DFT results

[PBE linear response] VMnCo3Al (space group P3m1), transition: Curie: Weiss constant θ from linear-response Jij = 823 K, magnon bandwidth from linear-response theory = 713 meV, spin-wave stiffness D from linear response = 491 meV Å²